Calculated properties

Task: estimate the rev-vdW-DF2 result for H diffusion from a deeper to a shallower site at Al/Sc-terminated Al3Sc(111) (weakest-bound of 9 H adatoms per supercell (10.3 atoms/nm²), from its preferred site 2.15 to 4.3 Å below the surface to its preferred subsurface site in the top 2.15 Å, others still adsorbed) (remark: not checked against measurements).
Answer: overall activation energy (no ZPE) 0.07 eV, ZPE correction to the activation energy -0.03 eV and kinetic prefactor (300 °C) 9.6e+12 s⁻¹

Q: What does rev-vdW-DF2//r²SCAN+rVV10 give for the etch step *NbCl2 + *Cl → NbCl3(g) (the Nb is an adatom, and takes Cl from the terrace) on Nb(110) with 4.9×10¹⁴ Cl/cm² on its terrace (cell area 1.23 nm²) (remark: not checked against measurements; the open-shell product is less sure; the saddle may be that of another motion)?
A: The overall energy barrier, desorption included (largest energy rise from any state to any later state) is 4.96 eV.

Task: estimate the RPBE on rescaled rev-vdW-DF2 geometries result for inward diffusion of B at the Mo(110) surface (1.8 B atoms/nm², from its most stable site on the surface to that up to 2.15 Å deep) (remark: not checked against measurements).
Answer: overall activation energy (no ZPE) 1.00 eV

Q: What does RPBE on rescaled rev-vdW-DF2 geometries give for inward diffusion of B at the ferromagnetic Co(0001) surface (2.1 B atoms/nm², from its most stable site up to 2.15 Å deep to that 2.15 to 4.3 Å deep) (remark: not checked against measurements; a lower route may have been missed)?
A: The overall activation energy (no ZPE) is 1.73 eV.